crystal; case; functional; average bond length for the stretching mode [Å]
(101) surface of α-cristobalite SiO2 with 4.9 Q³ silanols/nm²; band of the antisymmetric Si-O stretch of O bonded to two Si (one mode per cell) at the reacting site before the step O-SiMe3* + Sn(NMe2)4 → O-Sn(NMe2)3* + SiMe3(NMe2) (earlier: SiMe3(NMe2) binds at O-H and loses NMe2 as HNMe2), slab model with a cell area of 1.6 nm²; rev-vdW-DF2; 1.640